DFT results

## N1 Ta1 Ti1 (No. 156)
r2SCAN meta-GGA results
average imaginary part of the interband relative permittivity (800–2500 nm): 37